Simulation summary

* GdScO2 (R-3m), at 4 GPa: r2SCAN net magnetic moment 1.75 μB/atom